Calculated properties

crystal, space group, system, measured, functional, remark, result
ordered Zr0.5Ti0.5Si, No. 31, -, -, PBE, -, energy of formation -0.84 eV per atom
intermetallic W2Mo, No. 69, "(010) slab, 6.7 Å film", -, PBE, doubtful: it includes the strain energy of another functional's geometry, surface energy 3.19 J/m²
lanthanum yttrium aluminum oxide LaYAl2O6, No. 44, "neutral missing oxygen atom (site 2 of 3), 60-atom cell, from the pure elements", -, PBE, -, defect formation energy 6.17 eV
tantalum iridium oxide TaIrO4, No. 31, "lanthanum substitutional on tantalum, 1 in 4", -, PBEsol, -, substitution energy -1.78 eV
Al2SeS, R3m, "neutral Se-on-S antisite (site 2 of 2), 32-atom cell, from the pure elements", -, PBE+D3, doubtful: it includes the strain energy of another functional's geometry, defect formation energy 0.48 eV
rock-salt PbTe, Fm-3m, -, "a = 6.44 Å (300 K), density 8.16 g/cm³ (altaite, 293 K)", rev-vdW-DF2, -, lattice constant a 6.515 Å; density 8.040 g/cm³; mean distance to the nearest neighbour 3.258 Å; mean distance from Te to its 6 nearest neighbours 3.258 Å
SiC3, No. 115, -, -, PET-OMat-S (machine-learned potential), -, volume 8.1 Å³ per atom
intermetallic TaRe, No. 65, "scandium substitutional on tantalum, 1 in 16", -, LDA, -, density of states within about 0.4 eV of the Fermi level 0.522 states/eV per atom
scandium aluminum oxide ScAlO3, No. 148, "(11-20) slab, 5.0 Å film", -, LDA, -, surface energy 1.74 J/m²
yttrium lutetium scandium oxide YLuSc2O6, No. 146, -, -, PBEsol, -, density 5.667 g/cm³; mean distance to the nearest neighbour 2.112 Å; lattice constant a 5.590 Å; lattice constant c 14.61 Å; mean distance from Sc to its 6 nearest neighbours 2.133 Å; mean distance from Lu to its 6 nearest neighbours 2.213 Å
SbI3Cl7F, P1, -, -, PBE+D3(BJ), -, energy of formation -0.78 eV per atom
niobium titanium oxide NbTiO4, No. 119, "(100) slab, 7.9 Å film", -, SevenNet-0 (machine-learned potential), -, surface energy 0.62 J/m²